non-crystalline InGaZnO4 formed by cooling at 3 kelvin per picosecond, Ga atom (bonded to 4 O; 3.99 Å from the defect) at interstitial H (charge +1; as a hydroxyl; nearest metals Zn at 2.4 Å, Zn at 2.5 Å, In at 2.6 Å, Ga at 2.9 Å and In at 3.0 Å) by HSE06 on r2SCAN geometries (remark: such values missed their lab check; a learned potential made the glass; includes a lasting rearrangement of the glass) → quadrupole coupling C_Q of ⁷¹Ga 15.2 MHz